compound  space group  case  theory  result
Y₂SbSe  R3̄m  -  r2SCAN  lowest zone-center optical phonon frequency (negative if imaginary) 122.3 cm^-1
Be₂PN₃  Cmc2₁  external pressure of 2.5 GPa  r2SCAN  lowest zone-center optical phonon frequency (negative if imaginary) 332.5 cm^-1; average ε_∞ 4.340; direction-averaged n(0) 2.083